decomposition of *RhCl(CO)<sub>2</sub> to *RhCl(CO) and *CO on CH<sub>3</sub>-modified Rh(111) (CH<sub>3</sub> coverage 6.0 nm⁻²), 1.01 nm² surface supercell / rev-vdW-DF2 (remark: the barrier may be too high, as the path starts above the reactants' lowest state; the layer rearranges into a higher form than its reference, and a lower one may exist; the search may have missed a lower arrangement of the layer) / Rh-C bond length in the transition state (breaking bond) 2.45 Å / magnitude of the imaginary frequency at the transition state in the rigid-slab approximation 153 cm^-1 / total net Bader charge of the adsorbed species in the TS geometry -0.73 e / ZPE correction to the forward barrier -0.04 eV
amorphous InGaZnO4, Zn atom (bonded to 4 O; 4.00 Å from the defect) at an O vacancy (charge 0; the missing O was bonded to 1 In and 2 Ga; nearest metals Ga at 1.9 Å, In at 2.2 Å, Ga at 3.0 Å, In at 3.0 Å and Zn at 3.5 Å) / HSE06 on r2SCAN geometries (remark: such values missed their lab check; a learned potential made the glass; includes a lasting rearrangement of the glass; the sign means little, as η is near 1) / C_Q (e²qQ/h) of ⁶⁷Zn 30.5 MHz
gas-phase dissociative ionization e⁻ + SnCl4(NHMe2) → SnCl3(NHMe2) + Cl⁺ + 2 e⁻ / PBE0-D3(BJ)//ωB97X-D3(BJ) (remark: not checked against measurements) / thermochemical onset at 0 K 16.26 eV
4H-SiC, molybdenum substitutional on carbon, 4H structure, orientationally averaged, 1×10²⁰ neutral defects per cm³, molybdenum relaxed away from the hexagonal carbon site, resembling an interstitial-vacancy complex / HSE06 (partly with r2SCAN force constants) + T-matrix and Boltzmann transport (remark: the same calculation in r2SCAN missed its lab check; from a small supercell, whose images affect the defect strongly) / lattice thermal conductivity κ<sub>L</sub> at 300 K in the mass-only approximation for defect scattering 182 W/(m K) / lattice thermal conductivity at 300 K with defect scattering from force-constant changes only 232 W/(m K)
interstitial H near the interface of amorphous HfO2 on amorphous InGaZnO4, 0.5 Å into the amorphous HfO2 from interface 1, bonded to 1 O at charge +1, bonded to 1 In + 1 Zn at charge -1 / HSE06 (remark: one site in one model) / net magnetic moment (spin only) in charge state -1 0.00 μ_B / shortest bond distance from the H atom, to a neighbouring Zn, charge state -1 1.607 Å / Q(H) from IAO analysis, charge state -1 -0.31 e
diamond cubic Si, complex formed by an arsenic substitutional and a zinc substitutional, charge +1, spin 1, about C3v symmetry, nucleus: Zn with 3 Si at 2.43 to 2.44 Å and 1 As at 2.44 Å, part of the defect and with the most spin / r2SCAN on HSE06 geometries (remark: the ground state is unsure; probably depends on the cell's size; the isotropic part lacks core polarization) / isotropic part of the zinc-67 hyperfine coupling -13.6 MHz / b(⁶⁷Zn) (hyperfine convention A∥ = a + 2b) -4.15 MHz
O vacancy with added 2 H near the interface of amorphous HfO2 on monolayer WSe2, depth in a-HfO<sub>2</sub> = 2.0 Å, relative to interface 1 / HISS (remark: one site in one model; not checked against measurements) / total binding energy with respect to 2 isolated H atoms (positive = stable), with the charge state held at +1 4.52 eV / total binding energy with respect to 2 isolated H atoms (positive = stable), with the charge state held at 0 6.46 eV
stack of α-In2Se3-type In2S3 (fourfold side up), α-In2Se3-type In2S3 (fourfold side up) and α-In2Se3-type In2S3 (fourfold side down) (bottom to top) in AcBbA BaCcB CaAbC stacking, atomic planes listed from the bottom, A/B/C for anions and a/b/c for cations / rev-vdW-DF2 (remark: not checked against measurements; rough, as the gap is nearly or fully closed) / interlayer binding energy per interface 16.03 meV/Å² / ΔV (top vacuum − bottom vacuum) 1013.9 mV / 2D electric polarization along the upward surface normal 8.977 pC/m
diffusion of the Al self-interstitial along the coincidence interface of RhAl(110) with O-terminated α-quartz SiO2(0001), surface cell ratio 10:6, misorientation 0°, ε1 = 0.9% and ε2 = -1.1% in SiO<sub>2</sub> / PBEsol (remark: the same calculation in r2SCAN missed its lab check; an idealized interface; may depend on the cell's width) / energy barrier to migration along [001] 1.77 eV / energy barrier to migration along [1-10] 2.28 eV / lowest activation energy for migration along the boundary minus that in the bulk 1.58 eV / migration barrier in the easiest direction minus the bulk's, plus the segregation energy -8.50 eV
the gas-phase reaction Si(CH3)3(OC(CF3)(CHC(CF3)(O))) → Si(CH2)(CH3)(OC(CF3)(CHC(CF3)(O))) + CH4 / ωB97M(2)//PBE0-D3(BJ) (remark: the same calculation in ωB97M-V missed its lab check on main-group barriers) / enthalpy of activation at 298 K for a single step 350.2 kJ mol⁻¹
clean Cu(111) vs. amorphous SiO<sub>2</sub> with 4.1 OH/nm², initial uptake of tetrakis(dimethylamido)hafnium after the inhibitor butyl(dimethylamino)dimethylsilane (100 Pa; a full layer wherever it stays), precursor partial pressure 10 Pa / transition-state theory on r2SCAN+rVV10 (no better than guessing on published processes) (remark: this method missed its lab check on sticking probabilities; first steps on ideal surfaces, not a film's selectivity; one patch of a glass that a learned potential made; the limits are for a further step that takes 1 s or no time; the slab has a lower form; this approach missed its lab check on selectivity; uptake on Cu(111) is rough; uptake on SiO2 is rough) / lower bound on the base-10 logarithm of the uptake rate on Cu(111) relative to SiO<sub>2</sub> at 150 °C -3.6 / lower bound on the base-10 logarithm of the uptake rate on Cu(111) relative to SiO<sub>2</sub> at 250 °C -2.9 / upper bound for the uptake rate on Cu(111) relative to that on SiO<sub>2</sub>, as log10, at 150 °C -1.3 / upper bound for the uptake rate on Cu(111) relative to that on SiO<sub>2</sub>, as log10, at 250 °C -1.1
tetragonal (P42/nmc) ZrO2 with Ge on 6.25% of the cation sites and uncompensated vacancies on 1.56% of the O sites, stress-free, one quasi-random Zr30Ge2O63 cell / PBEsol (remark: not checked against measurements) / smallest of the three pseudocubic lattice parameters 5.065 Å / length of the middle pseudocubic axis 5.068 Å / pseudocubic long-axis length 5.176 Å
gas-phase dissociation SnMe3(SiH3) → SnMe2(SiH3) + CH3 / r2SCAN-D4//ωB97X-D3(BJ) (remark: not checked against measurements) / dissociation energy at 0 K 2.62 eV
H-containing amorphous SiBCN (8 at.% H, simulated as Si<sub>28</sub>B<sub>24</sub>N<sub>54</sub>C<sub>8</sub>H<sub>10</sub>), reaction B-N + H2O → B-OH + H-N of one molecule with one B-N bond, at one 1.46 Å bond picked for a low transition state, with the attacked B bonded to 2 N and 1 C, and the leaving N to 1 B and 2 Si at angles of 109° and 114° to the bond, at the transition state / r2SCAN+rVV10 (remark: the glass is a bond-switching model; the attacked bond doesn't fully break) / partial charge of the attacked boron from Bader analysis 2.16 e / leaving N Bader charge -2.21 e / net Bader charge on the reacting molecule's O -1.32 e / atoms-in-molecules (AIM) net charge of the transferred hydrogen 0.58 e
single gas-phase pair of neutral Be and Mo atoms, state: lowest found, energy reference: free atoms / scalar-relativistic r2SCAN (remark: not checked against measurements) / potential energy of interaction with the atoms 0.1 Å apart 11418.1 eV / potential energy of interaction with the atoms 0.125 Å apart 7864.8 eV / potential energy of interaction with the atoms 0.15 Å apart 5683.9 eV / potential energy of interaction with the atoms 0.2 Å apart 3319.6 eV / potential energy of interaction with the atoms 0.25 Å apart 2157.3 eV / potential energy of interaction with the atoms 0.3 Å apart 1471.6 eV
amorphous Al2O3 with 7.2 OH per nm², carrying the product of O-H* + RuO4 → O-RuO3(OH)*, H2 adsorbed, 1.11 nm² surface unit cell / r2SCAN+rVV10 (remark: one patch of a glass that a learned potential made; the slab has a lower form) / dipole moment change per cell upon adsorption (positive end outward = positive) 0.01 e Å / adsorption-energy ZPE correction 0.06 eV / entropy change upon adsorption within the harmonic approximation, T = 250 °C, p = 1 bar -77 J/(mol K)